First-principles data

* Cl-terminated (-111) surface of monoclinic HfO2 with 9.2 Cl atoms per nm², ligand transfer Cl* + Si(CH3)3(NMe2) → NMe2* + SiCl(CH3)3, which hands NMe2 to a top Hf atom (originally bonded to 4 O and 3 Cl), 1.31 nm² cell: rev-vdW-DF2//r²SCAN+rVV10 (remark: r2SCAN+rVV10 missed its lab check on barriers; a higher saddle may lie on the way; includes the strain of a crowded layer) barrier height measured from the adsorbed state 2.53 eV, E_TS relative to the separated reactants 2.08 eV, E_a,overall (largest rise from any state to a later one, incl. desorption) 2.53 eV
* one adsorbed tungsten atom at a step with a triangular microfacet (B type) on the (0001) surface of osmium: PBEsol energy change for attachment to the step from the lower terrace, relative to the terrace site -0.892 eV